Simulation summary

N vacancy near the interface of SiO2 on the polar faces of GaN, 5.9 Å from the SiO2/N-face GaN(000-1) interface (interface 2), on the GaN side / HSE (remark: one site in one model; an unsure charge correction; this method missed its lab check) / transition level above valence band of GaN (+3/+1) 0.56 eV
a Ga vacancy near the interface of Al2SiO5 on GaN(0001), 0.8 Å into the GaN from interface 1, the Ga face, (0001), of GaN against Al2SiO5, at a site bonded to 3 N + 1 O / TASK (remark: one site in one model; the same calculation in HSE06 missed its lab check) / transition level above valence band of GaN (+1/-1) 0.55 eV / transition level above valence band of GaN (-1/-2) 1.33 eV / transition level above valence band of GaN (-2/-3) 2.08 eV
N vacancy near the interface of Si3N4 on the polar faces of GaN, a-Si3N4/GaN(0001) Ga-face, interface 1, 5.1 Å into the a-Si3N4 / TASK (remark: one site in one model; includes a wider rearrangement of the stack; the same calculation in HSE06 missed its lab check) / transition level above valence band of GaN (+1/0) 2.09 eV
missing oxygen atom with 2 added hydrogen atoms near the GaN(0001)/Al2O3 interface, a-Al2O3/GaN(0001) Ga-face, interface 1, 2.7 Å into the a-Al2O3 / HISS (remark: one site in one model; the passivant doesn't stay bonded at the defect; includes a wider rearrangement of the stack; the same calculation in HSE06 missed its lab check) / transition level above valence band of GaN (+4/+2) 1.70 eV
Ga-vacancy defect near the interface of a pseudomorphically strained Al0.5Ga0.5N epilayer on GaN(0001), depth 4.2 Å in GaN, interface 2 = N-polar (000-1) GaN meeting Al0.5Ga0.5N, 4 N nearest neighbours / HSE (remark: one site in one model; a metastable level; the defect moves or rebonds away from this site; a broken-symmetry spin state; this method missed its lab check) / transition level above valence band of GaN (+2/+1) 0.93 eV / transition level below conduction band of GaN (+2/+1) 2.28 eV / transition level above valence band of Al0.5Ga0.5N (+2/+1) 1.20 eV / transition level below conduction band of Al0.5Ga0.5N (+2/+1) 2.95 eV
Ga-vacancy defect near the interface of a pseudomorphically strained Al0.25Ga0.75N epilayer on GaN(0001), 3.5 Å into the Al0.25Ga0.75N from interface 2, the N-face (000-1) of GaN against Al0.25Ga0.75N, site bonded to 4 N / TASK (remark: one site in one model; one charge is only metastable; the defect moves or rebonds away from this site; includes a wider rearrangement of the stack; a broken-symmetry spin state; the same calculation in HSE06 missed its lab check) / transition level above valence band of GaN (+2/+1) -0.46 eV